With GGA-PBEsol, we obtain for Li2GeSiS4 in Fmm2 a transverse speed of sound in a polycrystal of 2.682 km/s and an elastic Debye temperature of 330.2 K. With GGA-PBEsol, we obtain for cubic ordered Ba0.5Sr0.5InO3 in Fm-3m a transverse speed of sound in a polycrystal of 2.834 km/s and an elastic Debye temperature of 386.3 K. With PET-OMAD-S (machine-learned potential), we obtain for orthorhombic ordered Hg0.25Zn0.25Cd0.5Te in Pmm2 a transverse speed of sound in a polycrystal of 1.526 km/s and an elastic Debye temperature of 159.6 K. Calculations on Fe3GaAl2 in P4/mmm with GGA-PBEsol yield a transverse speed of sound in a polycrystal of 3.856 km/s and an elastic Debye temperature of 565.3 K.